Computed values

Compound  Method  Remark  Site-to-site jump frequency per path along the second-easiest direction at 25 °C [s⁻¹]  Site-to-site jump frequency per path along the second-easiest direction at 100 °C [s⁻¹]  Site-to-site jump frequency per path along the second-easiest direction at 250 °C [s⁻¹]  Site-to-site jump frequency per path along the second-easiest direction at 400 °C [s⁻¹]
a single Co adatom on bare AlN(10-10)  transition-state theory on r2SCAN+rVV10  this method missed its lab check on barriers; functionals disagree on its spin  2.6e-09  4.9e-05  3.8  1900
single Pd adatom on clean GaN(10-10)  transition-state theory on HSE06//r2SCAN+rVV10 with r2SCAN+rVV10's prefactor  the same calculation in r2SCAN+rVV10 missed its lab check on barriers  2.9  700  360000  1.2e+07